Computed values

Task: estimate the r2SCAN result for GaNiSn (F-43m).
Answer: average volume per atom 17 Å3/atom